Computed values

crystal & case & functional & remark & result \\
\hline
the reaction NHN* → N2* + H* on Ru(0001) & - & RPBE//rev-vdW-DF2 & not checked against measurements & reaction energy for separately adsorbed reactants and products -1.08 eV \\
decomposition step of surface-bound cyclic CH(O)CH2CH2CHCHCH to cyclic CH(O)CH2CHCHCHCH plus adsorbed H on Mo(110) & - & r2SCAN+rVV10//rev-vdW-DF2 & not checked against measurements & reaction energy for separately adsorbed reactants and products -0.68 eV \\
a-SiO2 with an OH site density of 4.1 sites/nm² & reaction OH* + Hhfac → hfac* + H2O (Hhfac = hexafluoroacetylacetone (enol)), 1.45 nm² of surface per supercell & ωB97M-V//r2SCAN+rVV10 & not checked against measurements; one patch of a glass that a learned potential made; the slab has a lower form & E(adsorbed products) − E(separated reactants) -0.47 eV; E(separated products) − E(separated reactants) -0.12 eV; by-product desorption energy 0.35 eV \\